First-principles data

formula; symmetry; system; method; remark; result
LaCoPO (100); P4/nmm, tetragonal; 5.8 Å thin film; LDA; -; "density of states within about 0.2 eV of the Fermi level 0.339 states/eV per atom; largest spin moment on one atom 0.000 μB"
MgAgCu2; I4/mmm, tetragonal; -; SCAN+rVV10; -; "density of states within about 0.2 eV of the Fermi level 0.286 states/eV per atom; mean Fermi velocity 11.87 10⁵ m/s"
Ni5Ga2Si (100); I4/mmm, tetragonal; 7.3 Å thin film; HSE06; -; density of states within about 0.2 eV of the Fermi level 0.350 states/eV per atom
Sc3BiTe2 (110); I4/mmm, tetragonal; 11.7 Å thin film; r2SCAN; -; density of states within about 0.2 eV of the Fermi level 0.655 states/eV per atom
BaCaZnIn; F-43m; (110) surface, 8.3 Å film; BEEF-vdW; -; density of states within about 0.2 eV of the Fermi level 0.853 states/eV per atom
NpAl4; Imma; -; PBEsol; not the ground state; "density of states within about 0.2 eV of the Fermi level 1.711 states/eV per atom; spin polarisation near the Fermi level 76.95 %; largest spin moment on one atom 3.438 μB"
Ti2SbTe2; R-3m, rhombohedral; -; mBEEF; -; density of states within about 0.2 eV of the Fermi level 0.580 states/eV per atom
Ba2NiZn (11-20); R3m, rhombohedral; 8.7 Å thin film; WC; -; density of states within about 0.2 eV of the Fermi level 0.566 states/eV per atom
SrPdZnSn2; -; slab cut parallel to the (100) plane, ~9 Å thick, indexed on the ordered crystal's axes, outermost Pd replaced by Ni; r2SCAN; -; density of states within about 0.2 eV of the Fermi level 0.520 states/eV per atom
Np2Ni2In; P4/mbm; (100) surface, 10.5 Å film; HSEsol; not the ground state; "density of states within about 0.2 eV of the Fermi level 0.448 states/eV per atom; spin polarisation near the Fermi level 8.11 %; largest spin moment on one atom 3.675 μB"
BaZnGe; -; (11-20) film, about 9 Å thick, with La for the outermost Ba; PBEsol; -; density of states within about 0.2 eV of the Fermi level 0.725 states/eV per atom
MnRuSe2; P-4m2, tetragonal; atomically thin sheet, 1-layer; r2SCAN+D3(BJ); doubtful; "density of states within about 0.2 eV of the Fermi level 0.413 states/eV per atom; spin polarisation near the Fermi level 14.44 %; largest spin moment on one atom 3.400 μB"
NbPd3Zn2 (110); P4/mmm, tetragonal; 4.0 Å thin film; PBEsol; -; density of states within about 0.2 eV of the Fermi level 0.773 states/eV per atom
Si3CSn2; Cm, monoclinic; -; LDA; -; density of states within about 0.2 eV of the Fermi level 0.082 states/eV per atom
Zr2TaFe; -; slab cut parallel to the (110) plane, ≈9 Å thick, Fe → Ru substitution at the outermost Fe sites; r2SCAN; -; density of states within about 0.2 eV of the Fermi level 0.852 states/eV per atom
Ta3Mo (100); Pmma, orthorhombic; 11.5 Å thin film; r2SCAN+SOC; -; density of states within about 0.2 eV of the Fermi level 1.063 states/eV per atom
ZrCoPt2; I4/mmm; -; HSE06; -; "density of states within about 0.2 eV of the Fermi level 0.340 states/eV per atom; spin polarisation near the Fermi level -8.51 %; largest spin moment on one atom 2.303 μB"
SrMgPdGe2 (100); I-4m2, tetragonal; 8.6 Å thin film; r2SCAN+rVV10; doubtful; density of states within about 0.2 eV of the Fermi level 0.461 states/eV per atom
Mg3Pt7; C2/m, monoclinic; -; PBEsol; -; "density of states within about 0.2 eV of the Fermi level 0.633 states/eV per atom; shear modulus (Hill average) 80.98 GPa; Young's modulus (Hill average) 213.2 GPa; Poisson's ratio (Hill average) 0.316; longitudinal speed of sound in a polycrystal 4.364 km/s; transverse speed of sound in a polycrystal 2.262 km/s"
Ti2Pd; -; slab cut parallel to the (101) plane, ≈12 Å thick, Ti → Hf substitution at the outermost Ti sites; r2SCAN; -; density of states within about 0.2 eV of the Fermi level 0.828 states/eV per atom
CaScTaIr2; -; slab cut parallel to the (100) plane, ≈9 Å thick, Ir → Rh substitution at the outermost Ir sites; PBEsol; -; "density of states within about 0.2 eV of the Fermi level 0.817 states/eV per atom; spin polarisation near the Fermi level 4.59 %; largest spin moment on one atom 0.224 μB"
NdRh2B2C (100); I4/mmm, tetragonal; 3.8 Å thin film; PBEsol+SOC; -; "density of states within about 0.2 eV of the Fermi level 1.105 states/eV per atom; largest spin moment on one atom 2.959 μB; largest orbital moment on one atom, in size 2.110 μB"
IrSnSe4; C2/m, monoclinic; atomically thin sheet, layer count 4; r2SCAN+D3(BJ); -; density of states within about 0.2 eV of the Fermi level 0.574 states/eV per atom
Fe2PtNi; R-3m, rhombohedral; -; PBEsol; -; "density of states within about 0.2 eV of the Fermi level 0.892 states/eV per atom; mean Fermi velocity 3.442 10⁵ m/s; spin polarisation near the Fermi level -58.87 %; largest spin moment on one atom 2.730 μB"
SrIrZn2 (10-10); P63/mmc, hexagonal; 7.4 Å thin film; PBEsol; doubtful; density of states within about 0.2 eV of the Fermi level 0.358 states/eV per atom
SrRh2Zn2 (100); I4/mmm, tetragonal; 4.3 Å thin film; r2SCAN+D3(BJ)-ATM; -; density of states within about 0.2 eV of the Fermi level 0.616 states/eV per atom
Ru3Ga2Al (010); Cmmm, orthorhombic; 19.0 Å thin film; HSE06; -; density of states within about 0.2 eV of the Fermi level 0.699 states/eV per atom
AgCo2NiF8; -; slab cut parallel to the (010) plane, ~10 Å thick, indexed on the ordered crystal's axes, outermost F replaced by Cl; r2SCAN; -; "density of states within about 0.2 eV of the Fermi level 0.291 states/eV per atom; spin polarisation near the Fermi level -92.86 %; largest spin moment on one atom 2.926 μB"
Sc3Ag2Ga4; C2/m; (001) surface, 14.5 Å film; PBEsol; -; density of states within about 0.2 eV of the Fermi level 0.604 states/eV per atom
Y3PdZn2; P4/mmm, tetragonal; -; r2SCAN+SOC; -; density of states within about 0.2 eV of the Fermi level 0.627 states/eV per atom
SrPd4Bi2; -; slab cut parallel to the (001) plane, ≈11-Å-thick layer, indices in the ordered crystal's lattice basis; N12; -; density of states within about 0.2 eV of the Fermi level 0.655 states/eV per atom
Cu7Zn2; -; (10-10) film, about 12 Å thick, with Au for the outermost Cu; rev-vdW-DF2; -; density of states within about 0.2 eV of the Fermi level 0.351 states/eV per atom